rutile cell of 16 TiO$_{2}$ formula units with 1 Ti replaced with Mg and 2 H inserted interstitially, lowest arrangement found, stress-free, space group P1, the ideal rutile cell's axes a ≤ b by DFT-PBEsol (remark: the same calculation in r2SCAN+rVV10 missed its lab check; the rutile cell can't hold a distortion that may lower it; functionals disagree on whether it's polar; the cell is polar, so this may be a frozen ferroelectric's response; undoped rutile TiO2 comes out much too soft) => soft-mode frequency along the a axis 60 cm⁻¹, frequency of the b-polarised soft phonon 60 cm⁻¹, soft-mode frequency ω$_{s}$ in the c direction 32 cm⁻¹, soft-mode fraction of the ionic dielectric tensor component ε$_{ion}$,aa 0.10, relative contribution of the soft mode to the lattice dielectric constant along b 0.36, soft-mode fraction of the ionic dielectric constant along c 0.69
rutile-type TiO$_{2}$ with 1 Zr substituted for Ti per 8 formula units, (001) film at -2% biaxial strain, space group C2, the ideal rutile cell's axes a ≤ b by DFT (LDA) (remark: the same calculation in r2SCAN+rVV10 missed its lab check; functionals disagree on whether it's polar; the cell is polar, so this may be a frozen ferroelectric's response; r2SCAN+rVV10 missed a lab check of how strain shifts anatase's soft mode; undoped rutile TiO2 comes out much too soft) => soft-mode frequency along the a axis 50 cm⁻¹, frequency of the b-polarised soft phonon 50 cm⁻¹, soft-mode frequency ω$_{s}$ in the c direction 81 cm⁻¹, soft-mode fraction of the ionic dielectric tensor component ε$_{ion}$,aa 0.42, relative contribution of the soft mode to the lattice dielectric constant along b 0.42, soft-mode fraction of the ionic dielectric constant along c 0.46
rutile-structured TiO$_{2}$, (101) film at -2% biaxial strain, space group P21/c, the ideal rutile cell's axes by DFT (LDA) (remark: the same calculation in r2SCAN+rVV10 missed its lab check; r2SCAN+rVV10 missed a lab check of how strain shifts anatase's soft mode; undoped rutile TiO2 comes out much too soft) => soft-mode frequency along the a axis 131 cm⁻¹, frequency of the b-polarised soft phonon 98 cm⁻¹, soft-mode frequency ω$_{s}$ in the c direction 131 cm⁻¹, soft-mode fraction of the ionic dielectric tensor component ε$_{ion}$,aa 0.77, relative contribution of the soft mode to the lattice dielectric constant along b 0.12, soft-mode fraction of the ionic dielectric constant along c 0.46
rutile TiO2, (110) film clamped to the lattice of SnO2, space group Ima2, the ideal rutile cell's axes a ≤ b by DFT (LDA) (remark: the same calculation in r2SCAN+rVV10 missed its lab check; the cell is polar, so this may be a frozen ferroelectric's response; r2SCAN+rVV10 missed a lab check of how strain shifts anatase's soft mode; undoped rutile TiO2 comes out much too soft) => soft-mode frequency along the a axis 146 cm⁻¹, frequency of the b-polarised soft phonon 146 cm⁻¹, soft-mode frequency ω$_{s}$ in the c direction 55 cm⁻¹, soft-mode fraction of the ionic dielectric tensor component ε$_{ion}$,aa 0.61, relative contribution of the soft mode to the lattice dielectric constant along b 0.61, soft-mode fraction of the ionic dielectric constant along c 0.37
RP-type layered perovskite Ba$_{2}$TiO$_{4}$, (001) film at -2% biaxial strain, space group I4/mmm, the ideal Ruddlesden-Popper cell's axes a ≤ b by DFT (LDA) (remark: the same calculation in r2SCAN+rVV10 missed its lab check; r2SCAN+rVV10 missed a lab check of how strain shifts anatase's soft mode) => soft-mode frequency along the a axis 176 cm⁻¹, frequency of the b-polarised soft phonon 176 cm⁻¹, soft-mode frequency ω$_{s}$ in the c direction 190 cm⁻¹, soft-mode fraction of the ionic dielectric tensor component ε$_{ion}$,aa 0.62, relative contribution of the soft mode to the lattice dielectric constant along b 0.62, soft-mode fraction of the ionic dielectric constant along c 0.53
perovskite polymorph of NaTaO$_{3}$, (001) film at +3% biaxial strain, space group Cc, pseudocubic axes a ≤ b by DFT (LDA) (remark: the same calculation in r2SCAN+rVV10 missed its lab check; the cell is polar, so this may be a frozen ferroelectric's response; r2SCAN+rVV10 missed a lab check of how strain shifts anatase's soft mode; the soft mode is very sensitive to the pseudopotentials) => soft-mode frequency along the a axis 75 cm⁻¹, frequency of the b-polarised soft phonon 75 cm⁻¹, soft-mode frequency ω$_{s}$ in the c direction 46 cm⁻¹, soft-mode fraction of the ionic dielectric tensor component ε$_{ion}$,aa 0.37, relative contribution of the soft mode to the lattice dielectric constant along b 0.37, soft-mode fraction of the ionic dielectric constant along c 0.36
perovskite polymorph of CaTiO$_{3}$, stress-free, space group Pnma, pseudocubic axes a ≤ b ≤ c by r2SCAN+rVV10 (remark: this method missed its lab check; the soft mode is very sensitive to the pseudopotentials) => soft-mode frequency along the a axis 77 cm⁻¹, frequency of the b-polarised soft phonon 58 cm⁻¹, soft-mode frequency ω$_{s}$ in the c direction 58 cm⁻¹, soft-mode fraction of the ionic dielectric tensor component ε$_{ion}$,aa 0.58, relative contribution of the soft mode to the lattice dielectric constant along b 0.59, soft-mode fraction of the ionic dielectric constant along c 0.59
RP-type layered perovskite Sr$_{3}$Ti$_{2}$O$_{7}$, (001) film at -3% biaxial strain, space group Ccce, the ideal Ruddlesden-Popper cell's axes a ≤ b by DFT-PBEsol (remark: the same calculation in r2SCAN+rVV10 missed its lab check; r2SCAN+rVV10 missed a lab check of how strain shifts anatase's soft mode) => soft-mode frequency along the a axis 142 cm⁻¹, frequency of the b-polarised soft phonon 142 cm⁻¹, soft-mode frequency ω$_{s}$ in the c direction 210 cm⁻¹, soft-mode fraction of the ionic dielectric tensor component ε$_{ion}$,aa 0.11, relative contribution of the soft mode to the lattice dielectric constant along b 0.11, soft-mode fraction of the ionic dielectric constant along c 0.45